Calculations on monoclinic Hf₂S₅Se in Pm with a calculation of effective masses (r²SCAN on HSE06+D3's structure, without spin-orbit coupling) yield a hole mass in the heaviest direction of 9.26 mₑ, a holes' distance to the next band at their edge of 0.27 eV, an electrons' least distance to the next band, among the states near their edge of 0.62 eV, a holes' least distance to the next band, among the states near their edge of 0.06 eV, a distance from the electrons' edge to the other spin's of 0.00 eV and a distance from the holes' edge to the other spin's of 0.00 eV.
With r²SCAN, of the electrons alone, at long wavelengths, we obtain for AgBiBr₆Cs₂ double perovskite a birefringence of 0.000 and a refractive index of 2.146.
Calculations on As8O13 in R3m with HSE06 hybrid DFT yield a calculated band gap of 5.28 eV.
With r²SCAN, static, by perturbation theory, we obtain for trigonal B₃Br₂Li₂N₃ in P321 a powder-averaged static d of 3.36 pm/V and a largest static d for like polarisations of 4.87 pm/V.